DFT results

bare Cu(111), ordered monolayer of the phosphonic acid C18H39O3P (R-PO(OH)2 → RPO3* + H2, R = octadecyl), 4.55 molecules per nm², 1 per cell by optB88-vdW on rev-vdW-DF2 geometries (remark: not checked against measurements; noisy by about 0.05 eV) -> work function of the surface without the monolayer 5.07 eV